Computed values

Eu3Ga4Ge6 (space group C2/m) by r2SCAN meta-GGA => gallium 4p occupation number per atom 2.0, DOS-weighted average of E − EF over occupied Ga 4p states -3.96 eV, germanium 4s occupation number per atom 1.2, DOS-weighted average of E − EF over occupied Ge 4s states -8.99 eV, germanium 4p occupation number per atom 2.8, DOS-weighted average of E − EF over occupied Ge 4p states -3.24 eV